## BiTiTaO6 (P-31c), (0001) surface, ending in half a plane of Bi over 3 O, from the bulk band edges
DFT (r2SCAN) results
VBM depth below vacuum: 4.89 eV

## Cs(C2HO4)(C2H2O4)·2H2O (100) surface (P-1, No. 2), terminated by H (out of CsH2) over HO, from the bulk band edges
hybrid DFT (HSE06) results
VBM depth below vacuum: 7.18 eV